Computed values

Compound, Symmetry, Method, Remark, Mixing energy relative to RbTiPBr2 and KTiPBr2 in the P-6m2 structure [meV/atom]
KRb2Ti3P3Br6, P-62m, DFT (PBE), doubtful: it includes the strain energy of another functional's geometry, 0.644